First-principles data

LaAl4C3N(2 1 0) [P-1]
functional: DFT-r2SCAN
r2SCAN-calculated energy of nondissociative adsorption of CH4: -0.17 eV

BaHf9N12 [C2/m]
functional: r²SCAN+rVV10
B_0: 140 GPa

Sr3Pd [P21/c]
functional: r²SCAN+rVV10
cell volume per atom: 38.8 Å3/atom

ScV2O4 [R3m]
functional: DFT-r2SCAN
remark: the magnetic order is undecided
highest magnetic moment on any atom: 2.00 μ_B
magnetic polarization J: 0.30 T
min(E_non-FM) − E_FM: -72.4 meV per magnetic atom

Rb2TeO4 (rubidium tellurate) [C2/m]
functional: DFT-r2SCAN
self-trapping energy E_ST of a hole: 0.95 eV
single-particle level of the hole polaron measured from the VBM: 2.58 eV

alpha-PbO2-type GeO2 [Pbcn]
functional: r²SCAN+rVV10
rigidity modulus: 150 GPa
modulus of elasticity in tension: 380 GPa
measured: GeO2 (amorphous): shear modulus 18 GPa, Young's modulus 43.1 GPa

KSrAuTe [P4/mmm]
functional: r²SCAN+rVV10
formation enthalpy: -1.05 eV/atom

ZrTaS4 [P2/m]
functional: r²SCAN+D4
ρ_calc: 5.21 g cm⁻³
formation energy ΔE_cp relative to the most competing phases: 43 meV per atom
density of states at the Fermi level: 0.36 per eV per atom